DFT results

r²SCAN+rVV10 run on Cs2LiLaI6 (P-3m1) finished: mean Bader atomic volume of cesium = 43.6 Å^3, mean Bader atomic volume of lithium = 4.2 Å^3, mean Bader atomic volume of lanthanum = 22.3 Å^3, mean Bader atomic volume of iodine = 53.7 Å^3
DFT-r2SCAN run on P2Sc3Te (No. 164) finished: mean Bader atomic volume of scandium = 11.1 Å^3, mean Bader atomic volume of phosphorus = 28.1 Å^3, mean Bader atomic volume of tellurium = 35.4 Å^3
r²SCAN+rVV10 run on MnSbSe4 (No. 10) finished: mean Bader atomic volume of manganese = 10.6 Å^3, mean Bader atomic volume of antimony = 19.0 Å^3, mean Bader atomic volume of selenium = 28.1 Å^3
r²SCAN+rVV10 run on In3Se (No. 44) finished: mean Bader atomic volume of indium = 25.6 Å^3, mean Bader atomic volume of selenium = 29.8 Å^3